{"compound": "LaCa3Ge2(110)", "space_group": "No. 26", "system": "thickness t = 12.7 Å", "method": "GGA-PBEsol", "workfunction [eV]": 3.35}
{"compound": "Zn5Cu6Ge(001)", "space_group": "No. 10", "system": "thickness t = 19.1 Å", "method": "vdW-DF3-opt1", "workfunction [eV]": 4.90}
{"compound": "SnZrS2Te2", "space_group": "No. 6", "system": "free-standing 2D crystal, 1-layer-thick film", "method": "r²SCAN", "remark": "doubtful", "workfunction [eV]": 5.57}
{"compound": "Ir4YGe6(100)", "space_group": "No. 121", "system": "thickness t = 9.9 Å", "method": "rev-vdW-DF2", "workfunction [eV]": 4.79}
{"compound": "Mo5V2(100)", "space_group": "No. 12", "system": "thickness t = 9.6 Å", "method": "GGA-PBEsol", "workfunction [eV]": 4.24}
{"compound": "Al2NiRh", "system": "(110) thin film, approximately 12 Å thick, with Ti on the outermost Al sites", "method": "r²SCAN", "workfunction [eV]": 4.47}
{"compound": "BiIn2Ti5(100)", "space_group": "No. 139", "system": "thickness t = 8.4 Å", "method": "vdW-DF3-opt2", "workfunction [eV]": 4.23}
{"compound": "Zn4YSr3(110)", "space_group": "No. 123", "system": "thickness t = 7.9 Å", "method": "GGA-PBEsol", "workfunction [eV]": 3.00}
{"compound": "LaCoZn", "space_group": "P-62m", "system": "(10-10) surface, 12.1 Å film", "method": "HSE", "workfunction [eV]": 2.79}
{"compound": "ZnPd2LaMg(100)", "space_group": "No. 119", "system": "thickness t = 4.0 Å", "method": "r2SCAN+SOC", "workfunction [eV]": 3.55}
{"compound": "Ba3As(11-20)", "space_group": "No. 166", "system": "thickness t = 4.6 Å", "method": "HSE", "workfunction [eV]": 2.14}
{"compound": "MgZr2Au3", "system": "(101) film, about 12 Å thick ({301} on the underlying tetragonal axes), with Cu for the outermost Au", "method": "GGA-PBEsol", "workfunction [eV]": 3.98}